- a-SiO2 (4.1 OH/nm²), reaction O-H* + Hf(MeCp)2Me(OMe) → O-Hf(MeCp)2Me* + MeOH (Hf(MeCp)2Me(OMe) = methoxo(methyl)bis(methylcyclopentadienyl)hafnium) at a full inhibitor layer of acetic acid (bound by AcOH + OH* → C2H3O2* + H2O; 3.4 per nm²), less one molecule per cell,, cell footprint 1.45 nm², gas pressure set to 10 Pa: transition-state theory on rev-vdW-DF2//r²SCAN+rVV10 (remark: not checked against measurements; one patch of a glass that a learned potential made; the slab has a lower form; with estimated vibrations) log10 of the rate constant of the reaction from the adsorbed state in s⁻¹ (250 °C) 2.3
- a-Si3N4 slab terminated by NH2 (4.3 nm⁻²) and NH (4.3 nm⁻²), reaction N-H* + MoO2Br2 → N-MoO2Br* + HBr, cell footprint 1.16 nm², gas pressure set to 10 Pa: transition-state theory on rev-vdW-DF2//r²SCAN+rVV10 (remark: this method missed its lab check on sticking probabilities; its edge-sharing tetrahedra may be unusually reactive; one patch of a glass that a learned potential made; the slab has a lower form; with estimated vibrations) log10 of the rate constant of the reaction from the adsorbed state in s⁻¹ (250 °C) 8.3
- clean Mo(110), reaction MoCl5 → MoCl5* (between the inhibitors) at a full inhibitor layer of 1-hexyne (bound by BuCCH → C6H9* + ½ H2; 5.9 per nm²), less one molecule per cell,, cell footprint 1.54 nm², gas pressure set to 10 Pa: transition-state theory on optB88-vdW//r²SCAN+rVV10 (remark: not checked against measurements; from a constrained structure, not a true saddle; the adsorbed precursor is ionized, so this holds only at about one per cell; the top may be a constrained point on the way into the layer; with estimated vibrations) log10 of the rate constant of the reaction from the adsorbed state in s⁻¹ (400 °C) 6.6
- amorphous Al2O3 with 7.2 OH per nm², reaction O-H* + RuO4 → O-RuO3(OH)*, 1.11 nm² cell, gas at 10 Pa: transition-state theory on HSE06-D3(BJ)//r²SCAN+rVV10 (remark: r2SCAN+rVV10 missed its lab check on sticking probabilities; includes a surface proton's move; one patch of a glass that a learned potential made; other bonds change too; the slab has a lower form; with estimated vibrations) log10 of the rate constant of the reaction from the adsorbed state in s⁻¹ (250 °C) -1.1
- hydroxylated monoclinic ZrO2(-111), with 4.5 bridging OH per nm², reaction Mo(MeCp)(CO)2(NO) → Mo(MeCp)(CO)(NO)* + CO (Mo(MeCp)(CO)2(NO) = dicarbonyl(methylcyclopentadienyl)(nitrosyl)molybdenum), 1.33 nm² cell, gas at 10 Pa: transition-state theory on ωB97M-V//r²SCAN+rVV10 (remark: r2SCAN+rVV10 missed its lab check on sticking probabilities; a lower path may exist) log10 of the rate constant of the reaction from the adsorbed state in s⁻¹ (250 °C) 5.2
- clean W(110), reaction HfCp(NMe2)3 → Hf(C5H5)(NMe2)2* + NMe2* (HfCp(NMe2)3 = (cyclopentadienyl)tris(dimethylamido)hafnium) at a full inhibitor layer of isopropanol (bound by iPrOH → C3H7O* + ½ H2; 4.0 per nm²), cell footprint 1.48 nm², gas pressure set to 10 Pa: transition-state theory on rev-vdW-DF2//r²SCAN+rVV10 (remark: not checked against measurements; with estimated vibrations) log10 of the rate constant of the reaction from the adsorbed state in s⁻¹ (250 °C) -22.3
- a-HfO2 (6.7 OH/nm²), reaction [C4H9O3P]H* + MoCl5 → [C4H9O3P]MoCl4* + HCl at a full inhibitor layer of butylphosphonic acid (bound by BuPO3H2 + OH* → PC4H10O3* + H2O; 3.3 per nm²), less one molecule per cell,, cell footprint 1.19 nm², gas pressure set to 10 Pa: transition-state theory on rev-vdW-DF2//r²SCAN+rVV10 (remark: not checked against measurements; from a constrained structure, not a true saddle; one patch of a glass that a learned potential made; the true top may be higher; with estimated vibrations) log10 of the rate constant of the reaction from the adsorbed state in s⁻¹ (400 °C) 0.4
- bare Ru(0001), reaction HfCp2Cl2 → C10H9Cl2Hf* + H* (by C-H scission; HfCp2Cl2 = dichlorobis(cyclopentadienyl)hafnium) at a full inhibitor layer of acetic acid (bound by AcOH → C2H3O2* + ½ H2; 7.6 per nm²), 1.57 nm² cell, gas at 10 Pa: transition-state theory on rev-vdW-DF2//r²SCAN+rVV10 (remark: not checked against measurements; a surface atom is drawn up, over an unknown barrier; from a constrained structure, not a true saddle; with estimated vibrations) log10 of the rate constant of the reaction from the adsorbed state in s⁻¹ (250 °C) -45.7